First-principles data

Q: What does HSE06 hybrid DFT give for the F_O-Va_La complex in A-La2O3 (charge -3, spin 1/2, on the O site with 4 La at a mean 2.39 Å, about Cs symmetry, nucleus: La with 7 O at 2.37 to 2.80 Å, 3.86 Å from the atom with the most spin) (remark: hardly checked against measurements for such a metal; the orbital term is left out, and may be large; the isotropic part lacks core polarization)?
A: The lanthanum-139 principal hyperfine constant closest to zero is -2.39 MHz, the intermediate-magnitude principal value of the ¹³⁹La hyperfine tensor is -13.7 MHz and the eigenvalue of the ¹³⁹La hyperfine interaction tensor with the largest absolute value is -15.6 MHz.